* B31 nickel monosilicide: DFT (PBE) E_form -0.51 eV per atom [lab value: formation enthalpy -20.6 kcal/mol, or -0.447 eV/atom (298 K)]